rhombohedral Pt₃Au₂ (R-3m) was studied in r2SCAN meta-GGA, where its elongation ratio of the Wulff shape equals 1, its equilibrium morphology flatness equals 1.07, its average surface energy γ_avg of the Wulff particle equals 1.352 J m⁻², its formation energy of a 5 nm nanoparticle equals 0.210 eV per atom and its Wulff shape sphericity Ψ equals 0.92.